DFT results

formula, symmetry, method, electronic density of states at the Fermi level N(EF) [per eV per atom]
monoclinic PtAg2Au6, C2/m, DFT (r2SCAN), 0.29
orthorhombic Ti4C2As, Cmcm, DFT (r2SCAN), 0.37
Pd8Bi2P, Immm, DFT (r2SCAN), 0.37
VRuRhGe, I-4m2, DFT (r2SCAN), 0.56
Ti3SiN2, P63/mmc, DFT (r2SCAN), 0.39
tetragonal ordered W0.5Mo0.5Cr, P4/mmm, DFT (r2SCAN), 0.46
tetragonal Sr3CaFe4O12, P4/mmm, r2SCAN+U, 0.11
monoclinic FeZr4Se8, C2/m, DFT (r2SCAN), 0.32
tetragonal Zr5Ru4Au, P4/mmm, DFT (r2SCAN), 0.41
tetragonal YAl8, I4/mmm, DFT (r2SCAN), 0.41
monoclinic MgPd3P, P21/c, DFT (r2SCAN), 0.43
orthorhombic Sr3Sc2In9, Immm, DFT (r2SCAN), 0.46
monoclinic CePd2Al8, C2/m, DFT (r2SCAN), 0.21
rhombohedral Ca3Ni8Sn, R3m, DFT (r2SCAN), 0.72
La3Ru4Si12, Cmce, DFT (r2SCAN), 0.24
Ca2PdGa3Al4, P-4m2, DFT (r2SCAN), 0.27
orthorhombic PdCuAu, Cmcm, DFT (r2SCAN), 0.29
cubic Ti3PtN, Pm-3m, DFT (r2SCAN), 0.45
WMoMn2P4, P-6m2, DFT (r2SCAN), 0.43
NaCuPuTeSe2, P21/m, r2SCAN+rVV10, 0.44
tetragonal TiCoIrGe, I-4m2, DFT (r2SCAN), 0.15
triclinic Mg8Al3, P-1, DFT (r2SCAN), 0.35
KPdBrF2, Cmcm, DFT (r2SCAN), 0.23
monoclinic Ca2Mn2C2N, C2/m, DFT (r2SCAN), 0.14